rev-vdW-DF2 gives NH₂(ad) on a Rh(211) slab preloaded with 1.7 acac ligands per nm² (1.78 nm² cell, acac: acetylacetonate) (remark: this method missed its lab check on clean surfaces; the clean surface's cell may differ in width) a coverage-induced change in adsorption energy from the clean surface (positive if weaker) of 0.07 eV.
r²SCAN+rVV10//rev-vdW-DF2 predicts that Ir(CH2CHCHCH2)Cp adsorbed on Ir(111) precovered with 5.6 NH per nm² (1.61 nm² cell) (remark: the same calculation in rev-vdW-DF2 missed its lab check on clean surfaces; the layer has a lower arrangement that the search missed; the search may have missed a lower arrangement of the layer; it binds differently on the clean surface) has a coverage-induced change in adsorption energy from the clean surface (positive if weaker) of 0.26 eV.